Simulation summary

Q: What does r²SCAN give for YCuGa₄ in No. 63?
A: The net magnetic moment is 0.00 μB per atom.

Q: What does r²SCAN give for Co₄Ni₈Zn₃Ga in No. 123?
A: The largest atomic moment is 2.09 μB, the magnetisation is 0.00 T, the size of the spin polarisation at Fermi level is 0.00 % and the lead of parallel spins over the best other order is -13 meV per magnetic atom.

Task: estimate the PBEsol result for the (111) surface of B20 MnSi in P213.
Answer: surface energy 2.71 J/m²

Task: estimate the r²SCAN result for Na₄NbO₅ in No. 2.
Answer: formation energy -2.13 eV per atom

Task: estimate the r²SCAN result for Be₂As₂O₇ in No. 2.
Answer: bulk modulus 194 GPa

Task: estimate the r2SCAN+U result for BaLaV2O6 in P42/mmc.
Answer: density 6.49 g/cm³ and energy above competing phases 28 meV/atom

Q: What does r²SCAN give for the (010) face of NiRuCuZn₃ in No. 38 (ISPIN = 1)?
A: The work function is 4.55 eV.

Q: What does r²SCAN give for PtGaO₂ in No. 166?
A: The net magnetic moment is 0.00 μB per atom.

Q: What does r²SCAN give for PtAlNbO₆ in No. 1?
A: The net magnetic moment is 0.00 μB per atom.

Task: estimate the r²SCAN result for Al2Ge in Pmma.
Answer: density 3.77 g/cm³, energy above competing phases 80 meV/atom, cohesive energy 3.61 eV/atom and states at Fermi level 0.33 per eV per atom

Q: What does r2SCAN+rVV10 give for SnSiO₄ in No. 62?
A: The density is 4.94 g/cm³, the energy above competing phases is 117 meV/atom and the cohesive energy is 5.67 eV/atom.

Task: estimate the r2SCAN+rVV10 result for VSb₃S₆ in No. 11 (remark: the magnetic order is undecided).
Answer: largest atomic moment 1.71 μB, magnetisation 0.00 T and lead of parallel spins over the best other order 0.0 meV per magnetic atom

Q: What does r²SCAN give for Lu2TaMnC3 in Cm?
A: The theoretical band gap is 0.00 eV.

Q: What does r²SCAN give for BeCo₂O₄ in No. 227?
A: The density is 5.62 g/cm³, the energy above competing phases is 18 meV/atom and the cohesive energy is 5.30 eV/atom.

Q: What does r2SCAN with the coupling to phonons give for La3Pd7Ge4 in C2/m?
A: The Sommerfeld coefficient γ in r2SCAN is 23.52 mJ/(mol K²).

Q: What does r2SCANh give for BaInReO6 in P-31c?
A: The volume is 15.8 Å³ per atom.